Calculated properties

r2SCAN gives Ti2SiN (P63/mmc) a D<sub>calc</sub> of 4.68 g/cm^3, an E<sub>hull</sub> (compound itself excluded from the hull) of 59 meV atom⁻¹, an E<sub>coh</sub> of 6.02 eV atom⁻¹ and an electronic density of states at the Fermi level N(E<sub>F</sub>) of 0.32 per eV per atom.
r2SCAN predicts that LaNi<sub>2</sub>H<sub>6</sub> (No. 191) has a D<sub>calc</sub> of 5.79 g/cm^3, an E<sub>hull</sub> (compound itself excluded from the hull) of -91 meV atom⁻¹, an E<sub>coh</sub> of 3.49 eV atom⁻¹ and an electronic density of states at the Fermi level N(E<sub>F</sub>) of 0.09 per eV per atom.